{"compound": "CoCu2Al6", "space_group": "I4/mmm", "system": "under 3 GPa pressure", "method": "LDA", "cell volume per atom [Å³ per atom]": 15}